First-principles data

Compound & Space group & Case & Functional & Remark & Result \\
\hline
clean Si(001)-2×1 & - & band of the wag of GeH2 bonded to Ge and Si (one mode per cell) at the reacting site after the step Ge2H6(g) → Ge2H5* + H* (at neighbouring atoms of two dimers in one row (bare Si and bare Si)), 2.4 nm² cell & DFT-PBEsol & the product may have lower forms & harmonic vibrational frequency 570 cm^-1 \\
amorphous SiO2 slab bearing 4.1 OH per square nanometer of surface & - & band of the Si-O stretch of O bonded to Hf and Si (mixed with the symmetric Hf-O stretch of O bonded to Hf and Si; motion of the slab's own bonds; the highest in wavenumber of 3 such; one mode per cell) at the reacting site after the step O-H* + (O)2HfCl2* → (O)3HfCl* + HCl (earlier: HfCl4 binds at O-H and loses Cl as HCl, then the grafted group loses Cl as HCl to another O-H), computational cell 1.5 nm² in area & r2SCAN+rVV10 & such values missed their lab check in r2SCAN+rVV10; one small patch, and a learned potential made the glass; the product may have lower forms & harmonic vibrational frequency 1096 cm^-1; ν̃_harm with H replaced by ²H 1096 cm^-1 \\
gas-phase reaction SiF3(OtBu) → SiF3(OH) + Me2C=CH2 & - & - & ωB97M(2)//PBE0-D3(BJ) & not checked against measurements & reaction enthalpy change, ΔH_rxn (298 K) 67.5 kJ/mol \\
an isolated pair of neutral Cl and Hf atoms & - & lowest electronic state found, relative to the separate atoms & scalar-relativistic Hartree-Fock & not checked against measurements; lacks spin-orbit coupling, which matters here & V(r = 1.6 Å) 9.015 eV; V(r = 1.8 Å) 1.113 eV; V(r = 2 Å) -2.442 eV \\
HfZrO4 & Pc & Ti_i defect, atomically ordered alloy, minimum-energy site along the migration pathway & DFT-r2SCAN & depends on the cell's size; a rival form or path lies close; not checked against measurements & relaxation volume ΔV_rel of the +2 charge state, Fermi energy at the valence band edge 17.4 Å³; V_rel (q = +2, EF = CBM) 21.6 Å³ \\
P42/nmc tetragonal HfO2, Ga on 18.8% of cation sites, compensating O vacancies on 4.69% of O sites & - & cell and ions relaxed to zero stress, single Hf26Ga6O61 SQS cell & HSE06 on r2SCAN+rVV10 geometries & not checked against measurements; the tetragonal cell is distorted, and is tetragonal only on average & calculated energy band gap (counting any defect levels) 5.7 eV \\
anatase TiO2 supercell of 16 formula units with 1 Ti replaced by Al and 1 Li added interstitially & - & lowest-energy config. found, stress = 0, SG C2, ideal anatase axes, a ≤ b, single domain, const. strain, T = 0 K & DFT (LDA) & the same calculation in r2SCAN+rVV10 missed its lab check & mean zero-frequency dielectric permittivity ε(0) 42.4; static dielectric tensor component εaa 49.7; static εr along b 49.7; εc(0) 27.8 \\
gas-phase reaction HfCpCl3 + SiF(OSiH3)3 → HfCl3F + Si(OSiH3)3(cyclo[CHCHCHCHCH]) & - & second reactant: a molecular model of a fluoride; surface modeled: silica & ωB97X-D3(BJ) & - & distance between the Hf and C atoms of the reacting bond in the first reactant 2.47 Å; first-reactant Mayer bond order for the Hf–C bond that undergoes reaction 1.82; atomic charge of Hf in the first reactant from Hirshfeld population analysis 0.56 e; length of the reacting Si–F bond in the second reactant 1.58 Å; Mayer bond order (MBO) of the reactive Si–F bond in the second reactant 1.22; Hirshfeld partial charge on Si at the reaction site of the second reactant 0.63 e \\